Calculated properties

cubic CoSi₂ (space group #225), freestanding 4.91-nm-thick (111)-oriented thin film, slab of 48 atomic layers cleaved to leave Si 0.77 Å above the underlying Co plane on each face by r2SCAN meta-GGA => density of states at the Fermi level 0.378 states/(eV atom)
a 4-layer stack of MoSe2 in AbA BcB AbA BcB stacking, sites lettered from the bottom, anions in capitals by HSE06 on r2SCAN+rVV10 geometries (remark: not checked against measurements) => vacuum-aligned VBM at Γ (upper-side vacuum) -5.465 eV, layer-projected weight of the valence band maximum (VBM) on layer 1 from the bottom 10 %, layer-projected weight of the valence band maximum (VBM) on layer 2 from the bottom 44 %, layer-projected weight of the valence band maximum (VBM) on layer 3 from the bottom 37 %, layer-projected weight of the valence band maximum (VBM) on layer 4 from the bottom 9 %, conduction-band minimum (CBM) located 0.56 of the way from Γ to K, measured from the upper-surface vacuum level -3.913 eV
hydroxylated α-cristobalite SiO₂(101) with 4.9 single silanols per nm², reaction O-Zr(C5H5)(NMe2)2* + O3 → O-Zr(NMe2)2(C5H5O3)* (oxidant's insertion; following O-H* + ZrCp(NMe2)3 → O-Zr(C5H5)(NMe2)2* + HNMe2; the grafted Zr is bonded to one O of the surface), A = 1.63 nm² per surface cell by RPBE//r2SCAN+rVV10 (remark: not checked against measurements; an electron probably moves on adsorption; one determinant describes ozone poorly; the surface has already gained unpaired spins) => transition-state energy relative to the adsorbed state 0.75 eV
individual Rh ad-atom on Rh(111) whose topmost layer has one in four atoms replaced by Cu by r2SCAN+rVV10 (remark: not checked against measurements; the slab's magnetism may be an artefact; the added element's arrangement is assumed) => minimum activation energy for surface diffusion by hopping 0.179 eV
Ge-Si bond oxidation in an aqueous medium with H₂O₂ as the oxidizing agent (SiGe represented by a Ge(SiH₃)₂(OH)-SiH₃ cluster), microsolvated by 3 additional H2O, c(etchant) = 1 mol/L, oxidation in multiple steps by ωB97M-V/C-PCM//B3LYP-D4 (remark: this method missed its lab check; the change with temperature is unreliable; ωB97M-V's barriers for Ge and SiGe are far above those from measured etch rates) => log₁₀(k_TST/s⁻¹) per bond (80 °C, [etchant] = 1 M) -4.2
AlCl₃ on a free-standing WS₂ monolayer, associative (non-dissociative) adsorption at 0.72 nm⁻² by RPA+rSE@PBEsol//r2SCAN+rVV10 (remark: not checked against measurements; counts from the monomer, though the vapour can be largely dimers) => adsorption energy (negative if bound) -0.73 eV
diamond cubic Si (space group #227), Ir at a substitutional site (Ir_Si), defect charge of +1 by r2SCAN meta-GGA => onsite force constant Φ_ii of the iridium atom along any direction 18.2 eV/Å²
adsorbate-free Mo(110), Si atom (bonded to 2 H and N, and to 2 Mo of the surface; one of 2 alike) of intact adsorbed trisilylamine, 0.89 nm⁻² coverage by r2SCAN on r2SCAN+rVV10 geometries (remark: partly dissociated, with a bond stretched by over 18%; at best metastable, as a reacted form is lower) => ground-state q_Bader(Si) 1.98 e, Q_Bader of Si (final state, incl. core-hole charge) 1.06 e, gain in QTAIM electron population of the adsorbate due to the core hole (exaggerates the charge transfer) 1.23
t-phase ZrO₂ (space group P42/nmc), coherent with the (111) plane of the polar phase at -2% biaxial strain, in its own most stable orientation by r2SCAN+rVV10 => ECN(Zr) 6.6, average length of bonds to Zr 2.147 Å, ECN(O) 3.3, average length of bonds to O 2.146 Å
amorphous Si₃N₄ surface with 4.3 NH₂ nm⁻² and 4.3 NH nm⁻², reaction [C5H8O2]H* + RuO4 → [C5H8O2]ORuO2(OH)* at a full inhibitor layer of pivalic acid (bound by tBuCOOH + NH2* → C5H9O2* + NH3; 3.4 per nm²), 1.16 nm² supercell, gas pressure 10 Pa by transition-state theory on HSE06-D3(BJ)//r2SCAN+rVV10 (remark: not checked against measurements; an unconfirmed saddle; its edge-sharing tetrahedra may be unusually reactive; its electronic state is in doubt; one patch of a glass that a learned potential made; the slab has a lower form; with estimated vibrations) => activation energy of the reaction from the adsorbed state, from the local Arrhenius slope at 250 °C 1.01 eV, decadic logarithm of the rate coefficient in s⁻¹ for reaction out of the adsorbed state at 250 °C 2.4
the aqueous cleavage of the Si-N bond of Si(NHSiH3)2(NH2)-NH2 (a cluster model of silicon nitride) by HF with H3O⁺, 3 further explicit waters, etchant at 1 mol/L, its parts already together, a second alternative to the lowest path found, associative path by DLPNO-CCSD(T)/CBS//B3LYP-D4 plus ωB97M-V/SMD solvation (remark: this method missed its lab check; rough, as a constrained structure stands in for a saddle; ωB97M-V's Si-N barriers are far below those from measured etch rates) => overall free-energy barrier ΔG‡ (25 °C, largest climb from the reactants or any earlier minimum) 38.2 kJ/mol
the reaction Al(CH3CH(CH2)CH3)3F* → Al(CH3CH(CH2)CH3)3* + F* on Al-terminated Al3Ta(110) by r2SCAN+rVV10//rev-vdW-DF2 (remark: the same calculation in rev-vdW-DF2 missed its lab check) => forward barrier E_a,fwd, referenced to the adsorbed reactant 1.15 eV
h-BN (space group #194), Ir on the B site (Ir_B) by r2SCAN+rVV10 (remark: this charge state isn't settled) => Q_Bader(Ir), q = -2 0.44 e
reaction Ni(Me-amd)* → Ni* + Me-amd* on Ni/Si-terminated NiSi(111), Me-amd: N,N'-dimethylacetamidinate by optB88-vdW//rev-vdW-DF2 (remark: the same calculation in rev-vdW-DF2 missed its lab check) => forward barrier E_a,fwd, referenced to the adsorbed reactant 0.62 eV
substitutional N on the O site in amorphous Ga-Zn-O (Ga:Zn = 1:2), on O site, pre-defect bond distances 1.92 Å to Ga and 1.96/1.99/2.09 Å to Zn by DD-PBE0 (remark: a learned potential made the glass; not checked against measurements, and a related check on crystals missed; a single hole may be bound too weakly; one site in one model) => defect correlation energy U_eff -0.45 eV
the gas-phase dissociative ionization e⁻ + InCl3(NCMe) → InCl2(NCMe) + Cl⁺ + 2 e⁻, NCMe: acetonitrile by r2SCAN-D4//ωB97X-D3(BJ) (remark: not checked against measurements) => minimum energy thermochemically required for the reaction at 0 K 16.94 eV